Simulation summary

* ordered Hf0.5Zr0.5O2 in Pc, H–Sc defect pair (H_i–Sc_Hf), polar orthorhombic polymorph, (001) planes occupied alternately by hafnium and zirconium, defect with net charge -1, electron spin 1/2 and symmetry close to C1: DD-PBE0 on HSE06 geometries (remark: this charge is never the stable one) sum of H atomic spin populations 0.19 electrons, sum of Hf atomic spin populations 0.09 electrons, sum of O atomic spin populations 0.27 electrons, sum of Sc atomic spin populations 0.00 electrons, sum of Zr atomic spin populations 0.45 electrons